Simulation summary

1. initially bare Rh(111), after adsorbing 24.1 F per nm², 0.75 nm² cell: r²SCAN+rVV10 (remark: a rebuilt layer, which a real surface needn't reach; from a provisional projection; r2SCAN+rVV10's magnetism here may be an artefact) average back-bond ICOHP to Rh before surface modification (bonds that stay intact, surface Rh that receives 1 added F) -1.25 eV, mean ICOHP of the intact Rh–Rh back bonds after modification, for surface Rh bonded to 1 added F -1.29 eV